Calculated properties

- Ta6In5 (P63/mmc), neutral In vacancy (next to 8 Ta), 44-atom cell: r2SCAN (remark: doubtful: the average over energy may be far from the value at the Fermi level itself, and can even change the other way) electronic density of states near the Fermi level (within about 0.4 eV) 0.488 states/eV per atom
- WMo3N4 (P-6m2), neutral N vacancy (next to 3 Mo and 3 W), 32-atom cell: PBEsol electronic density of states near the Fermi level (within about 0.4 eV) 0.410 states/eV per atom
- LaPd2Sb2 (P4/nmm), K substituting for La, 1 in 6: r2SCAN electronic density of states near the Fermi level (within about 0.4 eV) 0.386 states/eV per atom
- ordered In₀.₅Ga₀.₅Te (R3̄m), As dopant on a Te site (As(Te)), x_As = 12.5%: r2SCAN electronic density of states near the Fermi level (within about 0.4 eV) 0.338 states/eV per atom
- Pt₃Ti (Cmmm), neutral missing Pt atom (v(Pt)) (site 2 of 2), biaxial ε∥ = -0.5% on (110), 32 atoms/cell: PBEsol (remark: doubtful) electronic density of states near the Fermi level (within about 0.4 eV) 0.528 states/eV per atom
- Sn₂Na (C2/m), In dopant on a Sn site (In(Sn)) (site 2 of 5), 1 in every 16 substituted: PBEsol electronic density of states near the Fermi level (within about 0.4 eV) 0.212 states/eV per atom
- Zn₃Si₂GeP₆ (P31m): PBE+D3(BJ) (remark: doubtful: the average over energy may be far from the value at the Fermi level itself, and can even change the other way) electronic density of states near the Fermi level (within about 0.4 eV) 0.190 states/eV per atom
- full-Heusler Pd₂LiGe, neutral missing Pd atom (v(Pd)), 32-atom host supercell: PBEsol electronic density of states near the Fermi level (within about 0.4 eV) 0.390 states/eV per atom
- ordered Sn₀.₁₂₅Si₀.₈₇₅ (P3m1), P dopant on a Si site (P(Si)) (site 1 of 7), 1 in every 28 substituted: vdW-DF-cx electronic density of states near the Fermi level (within about 0.4 eV) 0.160 states/eV per atom
- Cr₂HfZr₃N₆ (P6̄2m): PBEsol electronic density of states near the Fermi level (within about 0.4 eV) 0.586 states/eV per atom, spin polarization near EF 26.11 %, highest spin moment of any atom 1.153 Bohr magnetons, mixing enthalpy with respect to P6̄m2 ZrHfN₂ and P6̄m2 ZrCrN₂ 0.190 meV atom⁻¹
- NbHf₂CN₂ (Pmm2), O dopant on a N site (O(N)) (site 3 of 4), x_O = 12.5%: revPBE (remark: doubtful: the average over energy may be far from the value at the Fermi level itself, and can even change the other way) electronic density of states near the Fermi level (within about 0.4 eV) 0.298 states/eV per atom
- Ni₇Co₂Fe₂Mn (Pmmm): r2SCAN electronic density of states near the Fermi level (within about 0.4 eV) 0.573 states/eV per atom, spin polarization near EF -47.53 %, highest spin moment of any atom 3.547 Bohr magnetons